{"formula": "BaThTe4", "sg": "Cmcm", "xc": "r²SCAN+rVV10", "net magnetization [Bohr magnetons per atom]": 0.00}
{"formula": "Sr2GaTaO6", "sg": "Fm-3m", "xc": "r²SCAN", "m_h* along the heaviest direction [mₑ]": 1.88, "VB1–VB2 splitting at the VBM [eV]": 0.00, "smallest vertical gap to the next band up among states near the conduction band edge [eV]": 0.00, "smallest energy separation to the next band among states near the valence band maximum [eV]": 0.00, "absolute CBM offset between spin channels [eV]": 0.00, "depth of the highest opposite-spin valence state below the valence band maximum [eV]": 0.00}
{"formula": "BaSr3Cu8O16", "sg": "#65", "case": "temperature: 300", "xc": "Boltzmann equation in r²SCAN", "orientation-averaged phonon thermal conductivity at 300 K from r²SCAN Boltzmann transport calculations [W m-1 K-1]": 10.77, "300 K lattice thermal conductivity (LTC) in the lowest-κ direction from r2SCAN Boltzmann transport calculations [W m-1 K-1]": 2.60, "κ_L anisotropy (max/min) at 300 K from the r²SCAN phonon BTE": 10.08, "average relative linewidth ⟨Γ/ω⟩ at 300 K from the r2SCAN phonon Boltzmann equation [%]": 1.8}
{"formula": "LuPt2Au", "sg": "#139", "xc": "r²SCAN", "ΔH_f [eV/atom]": -0.95}
{"formula": "RbTiF5", "sg": "#83", "xc": "r²SCAN", "remark": "without LO-TO splitting", "maximum zone-center phonon frequency (no LO-TO splitting) [cm-1]": 621}
{"formula": "BiNbS2", "sg": "#194", "case": "at: M", "xc": "PBEsol, harmonic", "lowest Γ-point optical phonon frequency (PBEsol, negative if imaginary) [cm-1]": 15, "PBEsol wavenumber of the highest mode at q = 0 with no LO-TO correction [cm-1]": 417, "PBEsol frequency of the softest cell-doubling mode (negative values denote imaginary modes) [cm-1]": 7, "most negative imaginary-mode wavenumber calculated with the PBEsol functional (0 if none) [cm-1]": 0, "maximum lattice vibrational frequency at the PBEsol level [cm-1]": 417, "average phonon wavenumber in GGA-PBEsol [cm-1]": 217}
{"formula": "SrRh2GeSi", "sg": "#107", "xc": "PBEsol", "electron-phonon resistivity at 300 K [μΩ-cm]": 14.9}
{"formula": "KAg2Sn2", "sg": "#139", "case": "wavelength: 633, thickness: 10", "xc": "PBEsol, for the best-conducting or the mean polarisation", "energy of the lowest-lying plasmon mode for the most conducting or the mean polarization [eV]": 3.52}
{"formula": "BaIn2Te4", "sg": "#66", "xc": "HSE06", "computed minimum vertical gap between the valence and conduction bands [eV]": 1.88}
{"formula": "LaI3", "sg": "#176", "xc": "r²SCAN+rVV10", "pressure dependence of the mean index of refraction d⟨n⟩/dP [10⁻³ per GPa]": 45.60, "maximum stress-optic coefficient [per TPa]": 14.27, "highest AO figure of merit for longitudinal acoustic waves [10⁻¹⁵ s³/kg]": 73, "maximum Brillouin figure of merit n⁷p²/(ρv) [10⁻⁹ m² s/kg]": 781.2}
{"formula": "AcOsN2", "sg": "#123", "xc": "r²SCAN", "net magnetization [Bohr magnetons per atom]": 0.00}
{"formula": "TlInCl2", "sg": "#38", "xc": "HSE06 with spin-orbit coupling", "E_g (HSE06+SOC) [eV]": 1.77, "VBM spin splitting (HSE06) [meV]": 12, "HSE06 spin splitting at the conduction band minimum [meV]": 334, "valence-band-edge valley splitting calculated with HSE06 [meV]": 12, "E_g^dir − E_g (HSE06+SOC) [eV]": 0.25}
{"formula": "AgPb2InS4", "sg": "#12", "xc": "r²SCAN", "volume [Å³ per atom]": 23.4}
{"formula": "RaGa2S4", "sg": "#66", "xc": "r²SCAN", "volume [Å³ per atom]": 27.4}
{"formula": "TlNbO3", "sg": "#99", "xc": "vdW-DF-cx", "net magnetization [Bohr magnetons per atom]": 0.00}
{"formula": "K2Ti4O9", "sg": "#12", "case": "window: 120 400", "xc": "r²SCAN", "dominant Raman peak position (120–400 cm⁻¹ window) [cm-1]": 293, "absolute Raman efficiency of the dominant line in the 120–400 cm⁻¹ window [10⁻⁹ per cm and steradian]": 170.4, "total Raman scattering efficiency in the 120–400 cm⁻¹ range (excluding LO modes) [10⁻⁹ per cm and steradian]": 752.4, "area of the most intense Raman band in the 120–400 cm⁻¹ range as a percentage of the full-spectrum area [%]": 10, "maximum phonon frequency ω_max at the Gamma point (no NAC) [cm-1]": 923}